BaNi₂Al₉ [P6/mmm]
functional: r²SCAN
volume: 17.8 Å³/atom